harmonic transition-state theory on r2SCAN+rVV10//rev-vdW-DF2 run on CH3NCH2(ads) → CH3NCH(ads) + H(ads) on Al-terminated Al3Ti(110) (remark: the same calculation in rev-vdW-DF2 missed its lab check on barriers) finished: log10 of the forward rate constant in s⁻¹ (200 °C) = 8.8, log10 of the forward rate constant in s⁻¹ (300 °C) = 9.6, log10 of the forward rate constant in s⁻¹ (400 °C) = 10.2, log10 of the backward rate constant in s⁻¹ (300 °C, per site at unit coverages) = 10.0, log10 of the reaction probability per collision from the gas (300 °C) = 0.0